Calculated properties

Crystal; Symmetry; Case; Method; Remark; Result
monoclinic Mg7Be16N15; #12; neutral N vacancy (V_{N}), N-rich; r2SCAN meta-GGA; -; formation energy 2.23 eV
(110) cubic Ni2ZnGe surface; #225; slab: large; RPBE; -; "adsorption energy of H by RPBE -0.25 eV; adsorption energy of CH3 by RPBE 1.26 eV; adsorption energy of H less that of CH3 by RPBE -1.50 eV"
trigonal Mn2Fe7Si3; #164; -; r2SCAN meta-GGA; -; volume 11.1 Å³ per atom
orthorhombic Cd2InO2(BO3); #55; (201) face; r2SCAN meta-GGA; may be polar; surface energy 0.97 J/m²
V3O; C2/m; (20-1) surface; DFT (PBEsol); -; surface energy 2.51 J/m²
monoclinic MgZnBe2Te4; #4; -; HSE06 with spin-orbit coupling where it matters, at 300 K; -; density-of-states mass of the holes in HSE06 0.50 mₑ
PbAl2O4; Ama2; -; DD-r²SCANH with spin-orbit coupling; -; computed band gap 6.27 eV
orthorhombic KGd(CO3)2; #26; -; r2SCAN meta-GGA; -; "density 4.16 g/cm³; energy above competing phases 25 meV/atom; cohesive energy 5.98 eV/atom"
KNa11BiNb3O16; Cm; -; r2SCAN meta-GGA; -; formation energy -2.18 eV per atom
tetragonal Ti36Si24N; #83; no spin; r2SCAN meta-GGA; -; volume 14.9 Å³ per atom
(20-1) monoclinic Zr4BN surface; #12; -; r2SCAN meta-GGA; -; work function 3.69 eV
orthorhombic BiBeSiBO6; #29; -; r²SCAN+rVV10; -; bulk modulus 80 GPa
(010) orthorhombic ZrTiSi3Se surface; #63; -; r2SCAN meta-GGA; on (010), next to Se and Zr; "barrier to splitting gaseous H2 in r2SCAN 2.17 eV; transition-state energy for splitting H2 in r2SCAN 2.17 eV; energy of H2's fragments side by side in r2SCAN 1.90 eV"
Ba2Ti6O13; C2/m; -; r²SCAN+U+rVV10; -; "flatness of the equilibrium shape 1.16; share of the equilibrium shape on its main form of face 21 %; mean surface energy of the equilibrium shape 1.16 J/m²; formation energy of a 5 nm particle -3.234 eV per atom"
(100) tetragonal Ni3Al2Si3 surface; #129; no spin; r2SCAN meta-GGA; -; surface energy 1.54 J/m²
orthorhombic CdBe2Se3; #36; -; HSE06 hybrid DFT; -; "computed least direct gap 3.41 eV; density 5.02 g/cm³; energy above competing phases 30 meV/atom"